{"compound": "B4ClIO8Pr2", "space_group": "P-1", "method": "r²SCAN+rVV10", "G-modulus [GPa]": 37, "E [GPa]": 97}